First-principles data

ZnMe2 adsorbed on hydroxylated wurtzite ZnO(0001), with 5.6 bridging OH per nm² (coverage 0.92 per nm², reacted: split into ZnCH3 (on O) and CH3 (on Zn), 1 Zn-C bond opened) was studied in RPBE-D3//r²SCAN+rVV10 (remark: not checked against measurements; the slab has an unscreened polarization field; other products may be lower), where its energy of reactive adsorption from the gas phase, negative for exothermic adsorption equals -1.68 eV.
the reaction MoO2(acac)2* + H* → MoO2(acac)* + Hacac* on Mo(110) (Hacac: acetylacetone (enol), acac: acetylacetonate) was studied in optB88-vdW//rev-vdW-DF2 (remark: this method puts whole depositions too far uphill), where its reaction energy relative to isolated adsorbed species, without coadsorbate interactions equals 0.03 eV.
gas-phase SiCl$_{3}$(OH) fragmentation yielding SiCl$_{3}$ and OH was studied in CCSD(T)//ωB97X-D3(BJ) (remark: not checked against measurements), where its bond dissociation energy (BDE) at 0 K equals 5.58 eV.
Within LAK, CdCu$_{2}$ Laves phase (space group P6$_{3}$/mmc) (structure optimized with r2SCAN) is found to have a Fermi velocity averaged over the Fermi surface of 9.28 ×10⁵ m/s.